Au3Cd2 (C2/m), (001) surface, 14.2 Å film
functional: revPBE
calculated E_gap: 0.00 eV

Hf2Zr2TiN5 (R3m), substitutional Pb impurity at the Hf site (site 2 of 2), 1 of 8 replaced
functional: r2SCAN+rVV10
DOS near EF (about ±0.4 eV): 0.305 states/eV per atom

SnSiO4 (P-42_1m), (100) facet, film thickness 4.5 Å
functional: LAK
ionization energy: 8.40 eV

wurtzite ZnSe (P6_3mc)
functional: GGA-PBE
remark: doubtful: it includes the strain energy of another functional's geometry
ΔHf: -0.69 eV atom⁻¹
experiment: ZnSe (zincblende, F-43m): formation enthalpy = -163.2 kJ/mol (300 K)

Ni4AgCuSn2 (R-3m), substitutional Co impurity at the Ni site (next to 1 Ag, 3 Cu, 6 Ni and 4 Sn), 25% cobalt-substituted, +1.6% equibiaxial strain in (0001) ∥ cubic {111}
functional: GGA-PBE
DOS near EF (about ±0.4 eV): 0.723 states/eV per atom
spin polarization around the Fermi energy: -23.16 %
net spin magnetic moment per cell: 1.081 μ_B
largest local magnetic moment (spin contribution): 0.884 μ_B

Sc3AlN4 (Pm-3m)
functional: GGA-PBE
Debye temperature from elastic wave velocities: 916.2 K

FeCu4Al5 (P4/mmm), (101) facet, film thickness 5.7 Å
functional: r2SCAN meta-GGA
remark: doubtful
DOS near EF (about ±0.2 eV): 0.471 states/eV per atom

MoSi2-type Ti2Pd (I4/mmm), (100) facet, film thickness 6.2 Å
functional: GGA-PBEsol
average nearest-neighbour interatomic distance: 2.627 angstrom
slab thickness between the outermost nuclei: 4.489 angstrom
shortest interatomic distance d_min: 2.626 angstrom

Ag2CuSn (Pmn2_1), (100) facet, film thickness 4.6 Å
functional: optB88-vdW
remark: doubtful: it includes the strain energy of another functional's geometry
surface energy: 0.86 J/m²

YAl3O6 (C2/m), neutral Al monovacancy (6-fold site), 30 atoms/cell
functional: GGA-PBE
net spin magnetic moment per cell: 3 μ_B
largest local magnetic moment (spin contribution): 0.349 μ_B

Hf4S4Te3Se, sheet
functional: r2SCAN meta-GGA
remark: doubtful: the gap is so narrow that the bands may be crossed or inverted
calculated E_gap: 0.08 eV

TiSiGe (P2/c)
functional: r2SCAN meta-GGA
DOS near EF (about ±0.4 eV): 0.330 states/eV per atom

Mg5HgSTe2Se3 (Cm)
functional: GLLB-SC
conduction-band effective mass: 0.23 m₀

HfZrCN (P3m1)
functional: SevenNet-l3i5 (machine-learned potential)
elastic tensor component C44: 99.06 GPa
Poisson's ratio (Voigt–Reuss–Hill average): 0.283
polycrystalline longitudinal sound velocity: 6.387 km/s
polycrystalline shear wave velocity: 3.513 km/s
Debye temperature from elastic wave velocities: 501.1 K

Sc2TiSiO7 (Cm)
functional: MACE-MPA-0 (machine-learned potential)
atomic volume: 12.7 A^3/atom

NaLaOSe (R3m), (11-20) surface, 4.0 Å film
functional: PBE+D3
E_vac − E_CBM: 1.63 eV

GeSb2SeTe3 (R3m)
functional: DFT-LDA
calculated E_gap: 0.25 eV

KAuCl4 (P2_1/c), substitutional Pt impurity at the Au site (site 2 of 2), 1 of 4 replaced
functional: GGA-PBEsol
net spin magnetic moment per cell: 1 μ_B
largest local magnetic moment (spin contribution): 0.466 μ_B

Ba6N2BiSb (P-6m2)
functional: GGA-PBE
bulk modulus: 26 GPa

zinc-blende InN, (110) facet, film thickness 3.6 Å
functional: GGA-PBE
E_vac − E_CBM: 4.30 eV
experiment: InN (P63mc): electron affinity = 5.8 eV

lautite (CuAsS) (Pnma), (010) surface, 5.7 Å film
functional: DFT-LDA
E_vac − E_CBM: 4.18 eV

TaNb2CN2 (Immm), (010) surface, 4.4 Å film
functional: PET-OMat-S (machine-learned potential)
surface energy: 1.07 J/m²

2H-GaAs, (10-10) facet, film thickness 10.5 Å
functional: PBE0@PBE
ionization energy: 5.63 eV
experiment: GaAs (F-43m): ionisation energy = 5.47 eV (vacuum-cleaved surface)

FeB-type TiSi (Pnma), (010) surface, 7.3 Å film
functional: PET-OMAD-S (machine-learned potential)
surface energy: 2.15 J/m²

ullmannite-type PdSbS (P213), (001) surface, 9.4 Å film
functional: GGA-PBE
surface energy: 0.42 J/m²

Si2CGe (P3m1), (11-20) facet, film thickness 8.6 Å
functional: PBE+D3(BJ)
calculated E_gap: 0.00 eV

PtSe2, neutral antisite Se on the Pt sublattice in a sheet, 36 atoms/cell
functional: GGA-PBE
ionization energy: 5.34 eV

trigonal BaSi2, substitutional K impurity at the Ba site, 1 of 9 replaced
functional: GGA-PBEsol
substitutional energy: 1.52 eV

NbWReS6, 2D sheet
functional: GGA-PBE
lattice constant a: 3.207 angstrom
unit-cell parameter b: 16.65 angstrom
thickness d from the bottommost to the topmost atom: 3.208 angstrom

GaB4N5 (R3m), substitutional C impurity at the N site (site 1 of 5), with 20% carbon
functional: r2SCAN meta-GGA
lattice constant a: 2.657 angstrom
c: 34.17 angstrom
mean nearest-neighbor distance dNN of the dopant site: 1.594 angstrom
change in cell volume per atom: 0.558 %

CrIrCoPb (F-43m), (110) facet, film thickness 6.7 Å
functional: PET-OMat-S (machine-learned potential)
surface energy: 0.97 J/m²

Nowotny–Juza LiZnAs
functional: SCAN
harmonic mean of the directional hole effective masses: 0.153 m₀